First-principles data

Formula; Symmetry; Method; Result
Ag1 K2 Pd3; R-3m, #166; r2SCAN; "plasma frequency 3.52 eV; rms Fermi velocity 5.77 ×10⁵ m/s; resistivity times mean free path 23.8 ×10⁻¹⁶ Ω m²; lowest plasma frequency 2.43 eV; highest plasma frequency 3.96 eV; resistivity times mean free path along best axis 18.6 ×10⁻¹⁶ Ω m²"
Os2 Tb1; P63/mmc, #194; r2SCAN; "plasma frequency 4.04 eV; rms Fermi velocity 3.33 ×10⁵ m/s; resistivity times mean free path 10.7 ×10⁻¹⁶ Ω m²; lowest plasma frequency 3.83 eV; highest plasma frequency 4.43 eV; resistivity times mean free path along best axis 8.62 ×10⁻¹⁶ Ω m²"
La3Ni2Ga7; R-3m; r2SCAN; "plasma frequency 4.07 eV; rms Fermi velocity 5.19 ×10⁵ m/s; resistivity times mean free path 16.2 ×10⁻¹⁶ Ω m²; lowest plasma frequency 3.83 eV; highest plasma frequency 4.19 eV; resistivity times mean free path along best axis 14.9 ×10⁻¹⁶ Ω m²"
Cr4 Hf1 W1; F-43m, #216; r2SCAN; "plasma frequency 4.09 eV; rms Fermi velocity 3.24 ×10⁵ m/s; resistivity times mean free path 10.4 ×10⁻¹⁶ Ω m²"
Cu2 Pd8 Te1; C2/m, #12; r2SCAN; "plasma frequency 3.61 eV; rms Fermi velocity 3.93 ×10⁵ m/s; resistivity times mean free path 16.2 ×10⁻¹⁶ Ω m²; lowest plasma frequency 3.20 eV; highest plasma frequency 3.91 eV; resistivity times mean free path along best axis 14.6 ×10⁻¹⁶ Ω m²"
N2 Ti4 Zr1; R-3m, #166; r2SCAN; "plasma frequency 2.76 eV; rms Fermi velocity 2.07 ×10⁵ m/s; resistivity times mean free path 15.0 ×10⁻¹⁶ Ω m²; lowest plasma frequency 1.33 eV; highest plasma frequency 3.25 eV; resistivity times mean free path along best axis 11.0 ×10⁻¹⁶ Ω m²"
SrLa2Sb2; P4/mbm; r2SCAN+rVV10; "plasma frequency 1.23 eV; rms Fermi velocity 2.60 ×10⁵ m/s; resistivity times mean free path 88.1 ×10⁻¹⁶ Ω m²; lowest plasma frequency 1.23 eV; highest plasma frequency 1.24 eV; resistivity times mean free path along best axis 85.2 ×10⁻¹⁶ Ω m²"
RaTc2P2; I4/mmm; r2SCAN; "plasma frequency 3.92 eV; rms Fermi velocity 4.58 ×10⁵ m/s; resistivity times mean free path 15.2 ×10⁻¹⁶ Ω m²; lowest plasma frequency 1.95 eV; highest plasma frequency 4.59 eV; resistivity times mean free path along best axis 11.1 ×10⁻¹⁶ Ω m²"
TiRh5; Cmmm; r2SCAN; "plasma frequency 5.15 eV; rms Fermi velocity 3.62 ×10⁵ m/s; resistivity times mean free path 7.60 ×10⁻¹⁶ Ω m²; lowest plasma frequency 4.05 eV; highest plasma frequency 5.73 eV; resistivity times mean free path along best axis 6.42 ×10⁻¹⁶ Ω m²"
Al3 Ir2 Ni1 Sc2 Zr1; Amm2, #38; r2SCAN; "plasma frequency 4.03 eV; rms Fermi velocity 3.78 ×10⁵ m/s; resistivity times mean free path 13.4 ×10⁻¹⁶ Ω m²; lowest plasma frequency 2.47 eV; highest plasma frequency 5.86 eV; resistivity times mean free path along best axis 7.18 ×10⁻¹⁶ Ω m²"
Ag1 Au3 Ga1 In1; P21/m, #11; r2SCAN; "plasma frequency 6.38 eV; rms Fermi velocity 10.5 ×10⁵ m/s; resistivity times mean free path 13.4 ×10⁻¹⁶ Ω m²; lowest plasma frequency 5.95 eV; highest plasma frequency 6.60 eV; resistivity times mean free path along best axis 12.4 ×10⁻¹⁶ Ω m²"
Ag2 Ca1 Cu9; R-3m, #166; r2SCAN; "plasma frequency 5.35 eV; rms Fermi velocity 6.91 ×10⁵ m/s; resistivity times mean free path 12.7 ×10⁻¹⁶ Ω m²; lowest plasma frequency 5.07 eV; highest plasma frequency 5.85 eV; resistivity times mean free path along best axis 10.9 ×10⁻¹⁶ Ω m²"
Ga1 Ge2 La1 Mg1; P3m1, #156; r2SCAN; "plasma frequency 0.60 eV; rms Fermi velocity 3.60 ×10⁵ m/s; resistivity times mean free path 532 ×10⁻¹⁶ Ω m²; lowest plasma frequency 0.38 eV; highest plasma frequency 0.68 eV; resistivity times mean free path along best axis 422 ×10⁻¹⁶ Ω m²"
Ge1 P1 Y2; Cmcm, #63; r2SCAN; "plasma frequency 2.86 eV; rms Fermi velocity 4.80 ×10⁵ m/s; resistivity times mean free path 31.0 ×10⁻¹⁶ Ω m²; lowest plasma frequency 2.27 eV; highest plasma frequency 3.69 eV; resistivity times mean free path along best axis 17.5 ×10⁻¹⁶ Ω m²"
HfNi6Ga6; Immm; r2SCAN; "plasma frequency 3.45 eV; rms Fermi velocity 3.31 ×10⁵ m/s; resistivity times mean free path 15.7 ×10⁻¹⁶ Ω m²; lowest plasma frequency 2.59 eV; highest plasma frequency 4.67 eV; resistivity times mean free path along best axis 9.83 ×10⁻¹⁶ Ω m²"
Al3 Au1 Rh2 Zr3; P-62m, #189; r2SCAN; "plasma frequency 3.17 eV; rms Fermi velocity 5.72 ×10⁵ m/s; resistivity times mean free path 29.3 ×10⁻¹⁶ Ω m²; lowest plasma frequency 1.07 eV; highest plasma frequency 5.28 eV; resistivity times mean free path along best axis 10.8 ×10⁻¹⁶ Ω m²"
Sn1 Ti3; I4/mmm, #139; r2SCAN; "plasma frequency 2.34 eV; rms Fermi velocity 2.47 ×10⁵ m/s; resistivity times mean free path 23.1 ×10⁻¹⁶ Ω m²; lowest plasma frequency 1.77 eV; highest plasma frequency 2.58 eV; resistivity times mean free path along best axis 19.4 ×10⁻¹⁶ Ω m²"
B1 Si6 V10; P-31m, #162; r2SCAN; "plasma frequency 2.67 eV; rms Fermi velocity 2.42 ×10⁵ m/s; resistivity times mean free path 17.6 ×10⁻¹⁶ Ω m²; lowest plasma frequency 2.49 eV; highest plasma frequency 2.76 eV; resistivity times mean free path along best axis 16.8 ×10⁻¹⁶ Ω m²"
Al1 Ca1 Pd1 Sr1; R3m, #160; r2SCAN+rVV10; "plasma frequency 4.19 eV; rms Fermi velocity 5.47 ×10⁵ m/s; resistivity times mean free path 16.6 ×10⁻¹⁶ Ω m²; lowest plasma frequency 3.70 eV; highest plasma frequency 4.42 eV; resistivity times mean free path along best axis 15.5 ×10⁻¹⁶ Ω m²"
IrCuZn; P3m1; r2SCAN; "plasma frequency 6.46 eV; rms Fermi velocity 6.04 ×10⁵ m/s; resistivity times mean free path 9.48 ×10⁻¹⁶ Ω m²; lowest plasma frequency 5.71 eV; highest plasma frequency 6.80 eV; resistivity times mean free path along best axis 8.60 ×10⁻¹⁶ Ω m²"
Ga1 La1 Pd2 Si1; P4/nmm, #129; r2SCAN; "plasma frequency 4.72 eV; rms Fermi velocity 5.03 ×10⁵ m/s; resistivity times mean free path 11.8 ×10⁻¹⁶ Ω m²; lowest plasma frequency 3.66 eV; highest plasma frequency 5.16 eV; resistivity times mean free path along best axis 9.81 ×10⁻¹⁶ Ω m²"
Ag3 Au1 Sr2; Fmmm, #69; r2SCAN; "plasma frequency 4.58 eV; rms Fermi velocity 7.97 ×10⁵ m/s; resistivity times mean free path 19.5 ×10⁻¹⁶ Ω m²; lowest plasma frequency 3.96 eV; highest plasma frequency 4.94 eV; resistivity times mean free path along best axis 17.0 ×10⁻¹⁶ Ω m²"
Al1 Co2 Sc1 Zr1; Imm2, #44; r2SCAN; "plasma frequency 3.03 eV; rms Fermi velocity 3.24 ×10⁵ m/s; resistivity times mean free path 19.5 ×10⁻¹⁶ Ω m²; lowest plasma frequency 1.83 eV; highest plasma frequency 4.16 eV; resistivity times mean free path along best axis 11.2 ×10⁻¹⁶ Ω m²"
RhRuSe4; P21/c; r2SCAN; "plasma frequency 2.50 eV; rms Fermi velocity 2.81 ×10⁵ m/s; resistivity times mean free path 24.0 ×10⁻¹⁶ Ω m²; lowest plasma frequency 2.13 eV; highest plasma frequency 2.68 eV; resistivity times mean free path along best axis 21.6 ×10⁻¹⁶ Ω m²"
Ca3PtAl3Ge2; P-62m; r2SCAN; "plasma frequency 3.31 eV; rms Fermi velocity 5.25 ×10⁵ m/s; resistivity times mean free path 26.2 ×10⁻¹⁶ Ω m²; lowest plasma frequency 2.89 eV; highest plasma frequency 3.49 eV; resistivity times mean free path along best axis 24.2 ×10⁻¹⁶ Ω m²"
Mg1 Si2 Th1; I41/amd, #141; r2SCAN; "plasma frequency 2.94 eV; rms Fermi velocity 3.25 ×10⁵ m/s; resistivity times mean free path 21.0 ×10⁻¹⁶ Ω m²; lowest plasma frequency 2.86 eV; highest plasma frequency 3.08 eV; resistivity times mean free path along best axis 20.1 ×10⁻¹⁶ Ω m²"
ZrIr4Zn2Sn; P4/mmm; r2SCAN; "plasma frequency 4.12 eV; rms Fermi velocity 6.37 ×10⁵ m/s; resistivity times mean free path 20.0 ×10⁻¹⁶ Ω m²; lowest plasma frequency 3.61 eV; highest plasma frequency 4.99 eV; resistivity times mean free path along best axis 12.5 ×10⁻¹⁶ Ω m²"
ScC; Pnma; r2SCAN; "plasma frequency 1.86 eV; rms Fermi velocity 2.49 ×10⁵ m/s; resistivity times mean free path 38.6 ×10⁻¹⁶ Ω m²; lowest plasma frequency 1.43 eV; highest plasma frequency 2.29 eV; resistivity times mean free path along best axis 26.2 ×10⁻¹⁶ Ω m²"
Ag1 Al3 Ba2 Zn4; P-4m2, #115; r2SCAN; "plasma frequency 4.18 eV; rms Fermi velocity 6.14 ×10⁵ m/s; resistivity times mean free path 18.4 ×10⁻¹⁶ Ω m²; lowest plasma frequency 3.30 eV; highest plasma frequency 4.55 eV; resistivity times mean free path along best axis 15.4 ×10⁻¹⁶ Ω m²"
Bi3 Ir2 Mg8; Cmmm, #65; r2SCAN; "plasma frequency 3.34 eV; rms Fermi velocity 5.42 ×10⁵ m/s; resistivity times mean free path 26.0 ×10⁻¹⁶ Ω m²; lowest plasma frequency 2.22 eV; highest plasma frequency 3.91 eV; resistivity times mean free path along best axis 21.3 ×10⁻¹⁶ Ω m²"
Pt2 Rh2 Zn1; C2/m, #12; r2SCAN; "plasma frequency 3.57 eV; rms Fermi velocity 2.88 ×10⁵ m/s; resistivity times mean free path 11.7 ×10⁻¹⁶ Ω m²; lowest plasma frequency 3.11 eV; highest plasma frequency 4.13 eV; resistivity times mean free path along best axis 8.89 ×10⁻¹⁶ Ω m²"
TiFe6Ga; Cmmm; r2SCAN; "plasma frequency 3.87 eV; rms Fermi velocity 4.26 ×10⁵ m/s; resistivity times mean free path 15.8 ×10⁻¹⁶ Ω m²; lowest plasma frequency 3.53 eV; highest plasma frequency 4.36 eV; resistivity times mean free path along best axis 12.7 ×10⁻¹⁶ Ω m²"